Calculated properties

According to r2SCAN, a Zn atom (neighbours O at 1.95, 1.96 and 2.00 Å; nearest metal Zn at 2.69 Å; 1.85 Å from the defect) at an O vacancy (charge +1; the missing O was bonded to 4 Zn; nearest metals Zn at 1.8 Å, Zn at 1.9 Å, Zn at 2.0 Å, Zn at 2.5 Å and Zn at 3.2 Å) in In-Zn-O in the amorphous phase (In:Zn at. ratio 1:5) (remark: not checked against measurements; a learned potential made the glass; the isotropic part lacks core polarization; this form is never the stable one in HSE06) has an isotropic ⁶⁷Zn hyperfine coupling constant of 114 MHz, a principal ⁶⁷Zn hyperfine coupling constant of smallest magnitude of 106 MHz, a ⁶⁷Zn hyperfine principal value (intermediate in magnitude) of 108 MHz and a largest-magnitude principal value of the ⁶⁷Zn hyperfine tensor of 128 MHz.

At the PBEsol level, pseudomorphic Ru on bare TaC(100) (remark: the same calculation in r2SCAN+rVV10 missed its lab check on wetting) shows an incremental formation energy per atom of layer 1 vs. unstrained bulk metal (negative values indicate wetting) of 1.13 eV, a layer-resolved formation energy per atom, ML 2, relative to unstrained bulk metal of 0.59 eV, a layer-resolved formation energy per atom, ML 3, relative to unstrained bulk metal of 0.31 eV, a γ(1 ML/substrate) − γ(bare substrate), with μ_metal = E_bulk of 1.82 J/m^2 and a first-layer binding energy per atom with respect to isolated gas-phase atoms (positive if bound) of 6.64 eV.

According to r2SCAN-D4//ωB97X-D3(BJ), gaseous WCl4(OH) (name: tetrachloro(hydroxo)tungsten) (remark: not checked against measurements) has a vertical ionization energy of 8.32 eV, an ionization energy (adiabatic) of 8.11 eV, a VEA of 2.59 eV, an adiabatic electron affinity of 2.88 eV and an anion vertical detachment energy of 3.13 eV.

At the LAK ΔSCF on r2SCAN geometries level, an In atom (with a share of the trapped electrons; neighbours O at 2.13, 2.14, 2.18 and 2.22 Å; nearest metal In at 3.24 Å; 1.91 Å from the defect) at an O vacancy (charge 0; the missing O was bonded to 3 In; nearest metals In at 1.9 Å, In at 1.9 Å, In at 2.0 Å, Ga at 3.5 Å and In at 3.8 Å) in amorphous In-Ga-Zn oxide (In:Ga:Zn = 3:1:1) (remark: not checked against measurements; a learned potential made the glass) shows a ΔBE(In 3d) relative to the In mean in the defect-free film of 0.07 eV.

According to r2SCAN, Al replacing Ga, plus added H, near the interface of an amorphous HfO2 layer on amorphous InGaZnO4 (6.4 Å deep in a-InGaZnO4, measured from interface 1) (remark: one site in one model; not checked against measurements) has a H dissociation energy to interstitial H 5.8 Å into a-InGaZnO4, E_F at the VBM of a-InGaZnO4 of -0.40 eV, a binding energy (positive if bound) relative to interstitial H 5.8 Å into the amorphous InGaZnO4, Fermi level at mid-gap of amorphous InGaZnO4 of -0.40 eV and a hydrogen binding energy with respect to interstitial H 5.8 Å into amorphous InGaZnO4 (positive = bound), Fermi level at the conduction-band minimum of amorphous InGaZnO4 of -0.40 eV.

At the PBEsol level, interstitial Au (Au_i) diffusion in bixbyite indium oxide (path: the lowest for long-range travel, charge +3) (remark: not checked against measurements) shows a lowest principal value of the elastic dipole difference, saddle point minus orientation-averaged ground state (positive = expansive) of -5.9 eV, a middle eigenvalue of ΔP = P_saddle − ⟨P_ground state⟩, with ⟨ ⟩ the average over orientations (positive for lattice expansion) of 2.1 eV and a max. principal value of the migration dipole tensor, transition state minus orientational average of the ground state (> 0 for expansion) of 4.4 eV.

According to LAK on r2SCAN geometries, a Ga atom (bonded to 5 O; 3.15 Å from the defect) at an O vacancy holding two H (charge 0; as two H on metals; the missing O was bonded to 1 In and 3 Ga; nearest metals Ga at 2.1 Å, Ga at 2.1 Å, In at 2.3 Å, Ga at 2.8 Å and In at 3.5 Å) in In-Ga-O in the amorphous phase (In:Ga at. ratio 1:5) (remark: such values missed their lab check; a learned potential made the glass) has a ⁷¹Ga quadrupole coupling C_Q (eQV_zz/h) of 11.3 MHz.

According to r2SCAN+rVV10 on r2SCAN geometries, an extra Sn atom in amorphous SiOₓ with x = 1.5 (mean of per-cell minimum-energy sites) (remark: not checked against measurements; the glass is a bond-switching model) has a (2+/+) thermodynamic transition level above the valence band edge of 0.11 eV and a (+/0) thermodynamic transition level above the valence band edge of 1.29 eV.

At the r2SCAN+rVV10 level, Er-substituted wurtzite AlN (41.7% cation-site substitution) (fully relaxed, single Al28Er20N48 SQS) shows a longitudinal sound velocity v_33^D of 6.17 km/s.

According to ωB97M-V//ωB97X-D3(BJ), the gas-phase dissociation ZrCp(NMe2)⁺ (rearranged) → ZrCp + NMe2⁺ (remark: not checked against measurements; a ground state's spin is unsure; the ion is taken intact, though it has a lower isomer) has a ΔE_diss(0 K) of 7.46 eV.

According to r2SCAN+rVV10, the etch step F2(g) → F (on a further Ge and a further Ge) + F (on the site's neighbour Ge), with the surface's Ge-Ge parted (the first reaction of F2 near the Ge-Ge dimer bond of (*Ge)2(*GeF)GeF) on F/Ge(100)-(2×1) with F-Ge-Ge-F dimers (cell area 1.28 nm²) (remark: this method missed its lab check on barriers; another bond may react more easily; no saddle was found; the barrier from the intact adsorbed state is unknown) has an activation energy E_a referenced to the path's starting point of 0.00 eV.

According to HSE06-D3(BJ)//r2SCAN+rVV10, methanethiol adsorbed on amorphous Al2O3 film surface with an areal OH density of 7.2/nm² (surface cell area 1.11 nm²) (remark: not checked against measurements; one patch of a glass that a learned potential made; the slab has a lower form) has a non-dissociative adsorption energy (negative if bound) of -0.83 eV.

According to r2SCAN, an O atom (bonded to 2 In, 1 Ga and 1 Zn; 3.03 Å from the defect) at interstitial H (charge -1; as H on metal; nearest metals In at 1.8 Å, In at 2.5 Å, In at 2.9 Å, In at 3.2 Å and Zn at 3.3 Å) in amorphous InGaZnO_x (In/Ga/Zn molar ratio 2/1/3) (remark: such values missed their lab check; a learned potential made the glass; usually not the lowest form at this charge) has a ¹⁷O C_Q of 2.51 MHz and a η (EFG) of 0.85.

According to DD-r2SCAN, W on Hf's site in HfO2 [Pca21] (in its lowest form at each charge) (remark: not checked against measurements) has a relaxation volume ΔV_rel of the 0 charge state of -2.2 Å³.

At the r2SCAN+rVV10 level, 6-atom indium cluster on the (111) surface of silicon, each top Si atom capped by one H (unreacted with the surface) (remark: this method missed its lab check; a larger cell may hold a lower, longer shape; the flat form may be barely stable, or a saddle) shows an energy of the heaped or upright form less the flat-lying form of -0.59 eV.

According to ωB97X-D3(BJ), gaseous Bi(OH)2⁻ (singlet, anion of: dihydroxobismuth) has a ZPE of 0.698 eV, a harmonic wavenumber of the lowest-frequency vibration of 153 cm^-1 and a maximum harmonic vibrational wavenumber of 3896 cm^-1.

At the r2SCAN-D4//PBE0-D3(BJ) level, the gas-phase reaction MoOF3 + NH3 → MoOF2(NH2) + HF (remark: not checked against measurements; the saddle lies below the separated products; the barrier from the reactants' complex may be much higher) shows an enthalpy of activation at 298 K (one step, relative to separated reactants) of 14.7 kJ mol⁻¹.

According to LAK on r2SCAN geometries, an O atom (bonded to 4 In at 2.14 to 2.27 Å) in amorphous InGaZnO_x (In/Ga/Zn molar ratio 5/1/3) (pristine, quenched model 3) (remark: such values missed their lab check; a learned potential made the glass) has a ¹⁷O C_Q of 0.50 MHz.

At the r2SCAN level, a Zn atom (bonded to 4 O at 1.95 to 2.07 Å) in amorphous InGaZnO_x (In/Ga/Zn molar ratio 1/3/6) (pristine, quenched model 3) (remark: such values missed their lab check; a learned potential made the glass) shows a ⁶⁷Zn quadrupole coupling constant (C_Q) of 27.7 MHz and a η (EFG) of 0.39.

According to HSE06 on r2SCAN geometries, an O atom (bonded to 3 In and 1 Ga at 1.89 to 2.32 Å) in a-InGaZnO4 obtained at a quenching rate of 270 K ps⁻¹ (pristine, quenched model 6) (remark: such values missed their lab check; a learned potential made the glass) has a ¹⁷O C_Q of -4.28 MHz.

At the PBE0-D3(BJ) level, the gas-phase reaction BiH2(OtBu) → BiH2 + OtBu (remark: not checked against measurements) shows a bond dissociation energy at 298 K (as an enthalpy) of 218.4 kJ mol⁻¹ and a reaction entropy at a temperature of 298 K and a pressure of 1 bar of 164 J/(mol K).

At the ωB97M-V//PBE0-D3(BJ) level, the gas-phase reaction ZrH4 + H2O → ZrH3(OH) + H2 (remark: not checked against measurements) shows a reaction enthalpy at 298 K of -202.0 kJ mol⁻¹, a reaction Gibbs free energy at 298 K and 1 bar of -199 kJ mol⁻¹, a reaction Gibbs free energy at 500 K and 1 bar of -198 kJ mol⁻¹ and a reaction Gibbs free energy at 700 K and 1 bar of -199 kJ mol⁻¹.

At the PBE0-D3(BJ)//ωB97X-D3(BJ) level, the gas-phase dissociation NHiPr → NiPr + H (parent molecule: isopropylaminyl radical) (remark: not checked against measurements) shows a dissociation energy at 0 K of 3.55 eV.

According to DD-PBE0 on r2SCAN geometries, an extra Mg atom in amorphous sp²-bonded BN (q = 0, average of the lowest-energy sites of the cells) (remark: not checked against measurements; the glass is a bond-switching model; the glass settled further in some cells) has a dissolution energy with respect to a free Mg atom of -3.16 eV.

According to r2SCAN, an O atom (bonded to 3 Ga; 3.47 Å from the defect) at an O vacancy holding one H (charge +1; as H on metal; the missing O was bonded to 1 In and 2 Ga; nearest metals Ga at 1.9 Å, In at 2.5 Å, Ga at 2.9 Å, Ga at 2.9 Å and Ga at 3.3 Å) in amorphous InGaZnO_x (In/Ga/Zn molar ratio 1/4/1) (remark: not checked against measurements; a learned potential made the glass; without the cell's charged background, about 0.2 eV higher per unit of positive charge; with the core hole its sign may differ) has an O 1s XPS binding energy shift (initial-state approximation) referenced to the mean of all O sites in the defect-free film of -0.18 eV and an O 1s BE shift (initial state only, same atom, defective minus pristine) of 0.17 eV.

At the LDA level, wurtzite AlN co-doped with Zn (8.33% of cation sites) and Si (8.33% of cation sites) (single-domain (0001) epitaxial film, -1% biaxial strain, alloy modeled by one Al40Zn4Si4N48 SQS) (remark: not checked against measurements) shows an elastic tensor component C11 of 404 GPa, an elastic tensor component C12 of 157 GPa, an elastic tensor component C13 of 115 GPa, an elastic tensor component C33 of 399 GPa and an elastic tensor component C44 of 106 GPa.

According to r2SCAN+rVV10, a surface Cu atom (bonded to 9 Cu, and to O of the adsorbate; 0.1 Å above the adsorbate-free surface's top heavy atom) beside intact adsorbed ethylene glycol on pristine Cu(111) (surface coverage 1.14 nm⁻²) has a shortest Cu–Cu bond length of 2.54 Å, a largest bonded Cu–Cu distance of 2.57 Å and a length of the Cu-O bond to the adsorbed species of 2.14 Å.

According to B2GP-PLYP-D3(BJ)//ωB97X-D3(BJ), the gas-phase dissociative electron attachment e⁻ + ZrF2(NMe2) → ZrF(NMe2) + F⁻ (remark: not checked against measurements; a ground state's spin is unsure) has a 0 K thermochemical threshold energy of 3.69 eV.

According to binary-encounter-Bethe (BEB) theory on Hartree-Fock orbitals with an ωB97M-V threshold, gaseous NiH (name: nickel monohydride) (remark: not checked against measurements; Hartree-Fock's electronic state may differ from DFT's) has a total cross section for ionization by electron impact at 10 eV of 0.208 Å², a total cross section for ionization by electron impact at 12 eV of 0.572 Å², a total cross section for ionization by electron impact at 15 eV of 1.19 Å², a total cross section for ionization by electron impact at 20 eV of 2.02 Å², a total cross section for ionization by electron impact at 30 eV of 3.06 Å² and a total cross section for ionization by electron impact at 50 eV of 3.72 Å².

At the r2SCAN+rVV10//rev-vdW-DF2 level, O-precovered Ru(0001) (7.9 O per nm²) with adsorbed Ru(CO)3 (supercell area of 1.02 nm²) (remark: the same calculation in rev-vdW-DF2 missed its lab check on clean surfaces) shows a formation energy ΔE_f with respect to solid ruthenium and gaseous CH4, H2O and H2 of 5.67 eV and a change in adsorption energy relative to the clean surface (positive = weaker binding) of 1.61 eV.

At the ωB97M-V without VV10//ωB97X-D3(BJ) level, gaseous Mo(EtCp)2 (name: bis(ethylcyclopentadienyl)molybdenum) (remark: not checked against measurements) shows a mean static electronic polarizability volume α′ of 27.6 Å³.

At the scalar-relativistic LDA level, a neutral Cl atom interacting with a neutral Br atom in vacuum (lowest state found, referenced to the free atoms) (remark: not checked against measurements) shows a pair interaction energy at an interatomic distance of 1.1 Å of 69.85 eV, a pair interaction energy at an interatomic distance of 1.2 Å of 43.50 eV, a pair interaction energy at an interatomic distance of 1.3 Å of 26.14 eV, a pair interaction energy at an interatomic distance of 1.4 Å of 14.84 eV, a pair interaction energy at an interatomic distance of 1.5 Å of 7.575 eV and a pair interaction energy at an interatomic distance of 1.6 Å of 2.948 eV.